First-principles data

harmonic transition-state theory on optB88-vdW//rev-vdW-DF2 run on the reaction TaBr5* → TaBr4* + Br* on N-terminated ε-TaN(10-11) (remark: the same calculation in rev-vdW-DF2 missed its lab check on barriers; it probably has a faster way to split; a reactant or product has no intact minimum) finished: log₁₀(k_−1/s⁻¹), reverse step, per site with θ = 1 for each reacting adsorbate, T = 300 °C = -4.6
harmonic transition-state theory on RPBE//rev-vdW-DF2 run on reaction of adsorbed Si₃H₈ with adsorbed F to give adsorbed SiH₃SiH₂SiH₂ and HF on silicon-terminated IrSi(011) (lattice constants b < a < c) (remark: an adsorbate has partly split) finished: log₁₀(k_−1/s⁻¹), reverse step, per site with θ = 1 for each reacting adsorbate, T = 300 °C = -2.7
harmonic transition-state theory on optB88-vdW//rev-vdW-DF2 run on surface reaction Al(CH₃)₂ClI(ads) + ScI₂(ads) → Al(CH₃)ClI(ads) + Sc(CH₃)I₂(ads) on Al/Sc-terminated Al₃Sc(111) (remark: the same calculation in rev-vdW-DF2 missed its lab check on barriers; close to its periodic image, so may depend on the cell's size; the barrier may be too low, as DFT didn't follow the whole path; only an estimate, as no saddle converged) finished: log₁₀(k_−1/s⁻¹), reverse step, per site with θ = 1 for each reacting adsorbate, T = 300 °C = -0.4
harmonic transition-state theory on rev-vdW-DF2 run on the reaction Mo(N(CH3)2)(NH)* + H* → Mo(NH)* + HN(CH3)2* on Mo/N-terminated β-Mo2N(001) (remark: this method missed its lab check on barriers; the program warned about an electronic state; the saddle is only one stage's, and another may be higher; a much lower path may exist; DFT didn't follow the whole path) finished: log₁₀(k_−1/s⁻¹), reverse step, per site with θ = 1 for each reacting adsorbate, T = 300 °C = 6.4
harmonic transition-state theory on optB88-vdW//rev-vdW-DF2 run on reaction AlH(acac)* → Al(acac)* + H* on Al/Co-terminated CoAl(110), acac: acetylacetonate (remark: the same calculation in rev-vdW-DF2 missed its lab check on barriers) finished: log₁₀(k_−1/s⁻¹), reverse step, per site with θ = 1 for each reacting adsorbate, T = 300 °C = 12.3
harmonic transition-state theory on r2SCAN+rVV10//rev-vdW-DF2 run on the reaction cyclo[CH(SiH3)CHCHCHCH]* → (Cp)* + SiH3* on Si-terminated C54-TiSi2(111) (remark: the same calculation in rev-vdW-DF2 missed its lab check on barriers; the surface itself rearranges) finished: log₁₀(k_−1/s⁻¹), reverse step, per site with θ = 1 for each reacting adsorbate, T = 300 °C = 5.6
harmonic transition-state theory on rev-vdW-DF2 run on surface reaction CoCl₂(ads) + SiCl₃(ads) → CoCl(ads) + SiCl₄(ads) on Co/Si-terminated CoSi(100) (remark: this method missed its lab check on barriers; a lower minimum than the products' lies just after the saddle) finished: log₁₀(k_−1/s⁻¹), reverse step, per site with θ = 1 for each reacting adsorbate, T = 300 °C = 13.1
harmonic transition-state theory on RPBE//rev-vdW-DF2 run on the reaction cyclo[CH2CH2CH2CH2CH2]* → cyclo[CH2CH2CH2CH2CH]* + H* on Ru(0001) finished: log₁₀(k_−1/s⁻¹), reverse step, per site with θ = 1 for each reacting adsorbate, T = 300 °C = 8.9, log10 of the reaction probability per incident gas molecule at 300 °C = -13.1
harmonic transition-state theory on RPBE//rev-vdW-DF2 run on TiI₄* + AlI₃* -> AlI₄* + TiI₃* on γ-TiAl(110) with Al termination (remark: may include the slab's own magnetism; close to its periodic image, so may depend on the cell's size; only an estimate, as no saddle converged; a reactant or product has no intact minimum) finished: log₁₀(k_−1/s⁻¹), reverse step, per site with θ = 1 for each reacting adsorbate, T = 300 °C = 10.1
harmonic transition-state theory on rev-vdW-DF2 run on decomposition step of surface-bound cyclic C(CC)CHCHCHCHCH to cyclic C(CC)CCHCHCHCH plus adsorbed H on Mo(111) (remark: this method missed its lab check on barriers; a lower minimum than the products' lies just after the saddle) finished: log₁₀(k_−1/s⁻¹), reverse step, per site with θ = 1 for each reacting adsorbate, T = 300 °C = 4.8
harmonic transition-state theory on RPBE//rev-vdW-DF2 run on elementary reaction CH₃NH* → CH₃* + NH* on the Sc–Si termination of ScSi(010) (indices for a cell with c < a < b) (remark: the program warned about an electronic state) finished: log₁₀(k_−1/s⁻¹), reverse step, per site with θ = 1 for each reacting adsorbate, T = 300 °C = -2.3
harmonic transition-state theory on rev-vdW-DF2 run on SiI₂* → SiI* + I* on the Si-terminated TaSi₂(101̄2) surface (remark: this method missed its lab check on barriers; the surface itself rearranges) finished: log₁₀(k_−1/s⁻¹), reverse step, per site with θ = 1 for each reacting adsorbate, T = 300 °C = 4.5
harmonic transition-state theory on RPBE//rev-vdW-DF2 run on the reaction SiCl2N(C(CH3)(NCH3))(CH3)* → Me-amd* + SiCl2* on Ru/Si-terminated CsCl-type RuSi(110), Me-amd: N,N'-dimethylacetamidinate (remark: a lower minimum than the products' lies just after the saddle) finished: log₁₀(k_−1/s⁻¹), reverse step, per site with θ = 1 for each reacting adsorbate, T = 300 °C = 8.3
harmonic transition-state theory on rev-vdW-DF2 run on reaction Al(CH3CH(CH2)CH3)(Me-amd)* → Al(CH3CH(CH2)CH3)* + Me-amd* on Al-terminated RuAl(100), Me-amd: N,N'-dimethylacetamidinate (remark: this method missed its lab check on barriers; a lower minimum than the products' lies just after the saddle) finished: log₁₀(k_−1/s⁻¹), reverse step, per site with θ = 1 for each reacting adsorbate, T = 300 °C = 10.3
harmonic transition-state theory on RPBE//rev-vdW-DF2 run on reaction Cu(iPr-amd)* + H* → Cu* + HiPr-amd* on Al-terminated θ-CuAl2(001), HiPr-amd: N,N'-diisopropylacetamidine, iPr-amd: N,N'-diisopropylacetamidinate (remark: the surface itself rearranges; the saddle is only one stage's, and another may be higher; DFT didn't follow the whole path) finished: log₁₀(k_−1/s⁻¹), reverse step, per site with θ = 1 for each reacting adsorbate, T = 300 °C = 8.5
harmonic transition-state theory on optB88-vdW//rev-vdW-DF2 run on bond-breaking step CH₃CH₂OH* → CH₃CHOH* + hydrogen adatom on rhodium (111) with a preadsorbed CO density of 9.9 nm⁻², 1.01 nm² cell (remark: the same calculation in rev-vdW-DF2 missed its lab check on clean surfaces' barriers; includes a transfer of charge that depends on the cell, and is probably overstated; the barrier may be too high, as the path starts above the reactants' lowest state; the barrier may be too low, as DFT didn't follow the whole path) finished: log₁₀(k_−1/s⁻¹), reverse step, per site with θ = 1 for each reacting adsorbate, T = 300 °C = 6.8
harmonic transition-state theory on r2SCAN+rVV10//rev-vdW-DF2 run on reaction Al(CH₃)₃* + TaCl₅* → Al(CH₃)₃Cl* + TaCl₄* on the Al-terminated Al₃Ta(110) surface (remark: the same calculation in rev-vdW-DF2 missed its lab check on barriers; the program warned about an electronic state; further bonds break past the saddle) finished: log₁₀(k_−1/s⁻¹), reverse step, per site with θ = 1 for each reacting adsorbate, T = 300 °C = 1.7
harmonic transition-state theory on RPBE//rev-vdW-DF2 run on splitting of chemisorbed SiH₃Cl into adsorbed SiH₂Cl and a hydrogen adatom on Si-terminated MoSi₂(112) with the tetragonal structure finished: log₁₀(k_−1/s⁻¹), reverse step, per site with θ = 1 for each reacting adsorbate, T = 300 °C = 0.2, log10 of the reaction probability per incident gas molecule at 300 °C = -7.6
harmonic transition-state theory on RPBE//rev-vdW-DF2 run on the reaction CHCHC* → CHC* + CH* on Si-terminated PtSi(011) (axes b < a < c) (remark: the surface itself rearranges) finished: log₁₀(k_−1/s⁻¹), reverse step, per site with θ = 1 for each reacting adsorbate, T = 300 °C = -0.2
harmonic transition-state theory on r2SCAN+rVV10//rev-vdW-DF2 run on the reaction SiH2Br* → SiHBr* + H* on W(110) (remark: the same calculation in rev-vdW-DF2 missed its lab check on barriers) finished: log₁₀(k_−1/s⁻¹), reverse step, per site with θ = 1 for each reacting adsorbate, T = 300 °C = 8.1
harmonic transition-state theory on r2SCAN+rVV10//rev-vdW-DF2 run on reaction NH* + O* → OH* + N* on Si-terminated CoSi2(111) precovered with 16.1 Si per nm², 1.12 nm² cell (remark: the same calculation in rev-vdW-DF2 missed its lab check on clean surfaces' barriers; the surface itself rearranges) finished: log₁₀(k_−1/s⁻¹), reverse step, per site with θ = 1 for each reacting adsorbate, T = 300 °C = 6.0
harmonic transition-state theory on RPBE//rev-vdW-DF2 run on *SiCl₃N(C(CH₃)(NCH₃))(CH₃) → *Me-amd + *SiCl₃ on NiSi(111) (Ni/Si-term.), Me-amd: N,N'-dimethylacetamidinate (remark: only an estimate, as no saddle converged) finished: log₁₀(k_−1/s⁻¹), reverse step, per site with θ = 1 for each reacting adsorbate, T = 300 °C = -9.6, log10 of the reaction probability per incident gas molecule at 300 °C = -20.3
harmonic transition-state theory on RPBE//rev-vdW-DF2 run on splitting of chemisorbed SiCl₃OH into adsorbed SiCl₂OH and a chlorine adatom on Si-terminated WSi₂(112) with the tetragonal structure finished: log₁₀(k_−1/s⁻¹), reverse step, per site with θ = 1 for each reacting adsorbate, T = 300 °C = -2.5, log10 of the reaction probability per incident gas molecule at 300 °C = -13.3
harmonic transition-state theory on r2SCAN+rVV10//rev-vdW-DF2 run on reaction Si2H6* + Cl* → SiH3SiH2* + HCl* on Si-terminated ZrSi2(021) (axes c < a < b) (remark: the same calculation in rev-vdW-DF2 missed its lab check on barriers) finished: log₁₀(k_−1/s⁻¹), reverse step, per site with θ = 1 for each reacting adsorbate, T = 300 °C = 5.6
harmonic transition-state theory on RPBE//rev-vdW-DF2 run on Co(CH₂CCH₂)(CO)₃* → Co(CO)₃* + CH₂CCH₂* on Co(0001) (remark: a ligand is bound by another atom than usual; the program warned about an electronic state) finished: log₁₀(k_−1/s⁻¹), reverse step, per site with θ = 1 for each reacting adsorbate, T = 300 °C = 4.8
harmonic transition-state theory on r2SCAN+rVV10//rev-vdW-DF2 run on reaction NbH3(cyclo[CCHCHCHCH])(Cp)* → NbH3(Cp)* + cyclo[CCHCHCHCH]* on Si-terminated NbSi2(10-12) (remark: the same calculation in rev-vdW-DF2 missed its lab check on barriers; the surface itself rearranges) finished: log₁₀(k_−1/s⁻¹), reverse step, per site with θ = 1 for each reacting adsorbate, T = 300 °C = -8.2
harmonic transition-state theory on r2SCAN+rVV10//rev-vdW-DF2 run on Ni(TMEDA)Cl₂* conversion to Ni(TMEDA)Cl* by reaction with AlCl₃* (by-product AlCl₄*) on the Al/Ni-terminated NiAl(110) slab, tmeda: tetramethylethylenediamine (remark: the same calculation in rev-vdW-DF2 missed its lab check on barriers; the path may rise further; only an estimate, as no saddle converged; further bonds break past the saddle) finished: log₁₀(k_−1/s⁻¹), reverse step, per site with θ = 1 for each reacting adsorbate, T = 300 °C = 7.1
harmonic transition-state theory on rev-vdW-DF2 run on AlH(CH₃)F(ads) → AlH(CH₃)(ads) + F(ads) on RhAl(110) with mixed Al/Rh termination (remark: this method missed its lab check on barriers; a bond is so stretched that an adsorbate may be little more than its pieces; the saddle has no imaginary mode on a rigid slab) finished: log₁₀(k_−1/s⁻¹), reverse step, per site with θ = 1 for each reacting adsorbate, T = 300 °C = 10.3
harmonic transition-state theory on r2SCAN+rVV10//rev-vdW-DF2 run on the reaction BN* → B* + N* on Al-terminated Al3Ti(110) (remark: the same calculation in rev-vdW-DF2 missed its lab check on barriers; the surface itself rearranges) finished: log₁₀(k_−1/s⁻¹), reverse step, per site with θ = 1 for each reacting adsorbate, T = 300 °C = 10.0